DFT results

At the GGA-PBE level, IrNiSi₂ (Pmm2, orthorhombic) shows an average DOS within approximately ±0.4 eV of the Fermi level of 0.276 states/eV per atom.
According to LDA, Sc_{Ti} (site 1 of 4) in Zr₃Ti₄PdSi₈ (Pm, monoclinic) (25% Sc-doped) has an average DOS within approximately ±0.4 eV of the Fermi level of 0.564 states/eV per atom.
At the SCAN level, Ti3Mo3Al11Ga (Cm) (far pair) (remark: doubtful: the cells may differ in a second way, such as a distortion that only some of them made, so their differences needn't come from the stated change) shows an average DOS within approximately ±0.4 eV of the Fermi level of 0.569 states/eV per atom.
At the r²SCAN level, InAg₃O₂ (R-3m, rhombohedral) shows an average DOS within approximately ±0.4 eV of the Fermi level of 0.084 states/eV per atom.
At the GGA-PBEsol level, θ-Al2Cu (I4/mcm) shows an average DOS within approximately ±0.4 eV of the Fermi level of 0.346 states/eV per atom.
At the GGA-PBE level, Sn₄As₃P (Pm-3m, cubic) shows an average DOS within approximately ±0.4 eV of the Fermi level of 0.371 states/eV per atom, a Hill-averaged shear modulus GH of 34.60 GPa, an E_Hill of 88.34 GPa, an ω_max(Γ) of the simulation cell of 157.0 cm⁻¹, an enthalpy of mixing ΔH_mix from the Fm-3m end members SnP and SnAs of 10.10 meV/atom and an isotropic Poisson ratio (VRH) of 0.277.
According to LDA (VWN), Pd_{Co} in CoSi₂ (R-3m, rhombohedral) ((111)-oriented, in-plane biaxial strain of -1%, 1 of 8 sites doped) has an average DOS within approximately ±0.4 eV of the Fermi level of 0.314 states/eV per atom.
At the GGA-PBEsol level, Li substituting for Cu (next to 9 Cu and 3 Ni) in NiAgCu2 (P21/m) (12.5% Li) shows an average DOS within approximately ±0.4 eV of the Fermi level of 0.581 states/eV per atom.
According to revTPSS, Hf_{Ti} (next to 3 C and 3 N) in Ti₃CN₂ (P-3m1, trigonal) (8.33% Hf-doped) has an average DOS within approximately ±0.4 eV of the Fermi level of 0.360 states/eV per atom.
At the vdW-DF-C09 level, S_{Br} in MnNbBr₆ (P-31m, trigonal) (5.56% S-doped) shows an average DOS within approximately ±0.4 eV of the Fermi level of 0.312 states/eV per atom, a spin polarization near EF of 9.07 %, a net spin magnetisation per cell of 12.81 μ_B and a maximum site-projected spin moment of 4.128 μ_B.
At the GGA-PBEsol level, Zr₃NbC₄ (R-3m, rhombohedral) shows an average DOS within approximately ±0.4 eV of the Fermi level of 0.245 states/eV per atom.
At the GGA-PBE level, a neutral Sn vacancy in SnSiGe2 (Pmn21) (32-atom cell) shows an average DOS within approximately ±0.4 eV of the Fermi level of 0.222 states/eV per atom.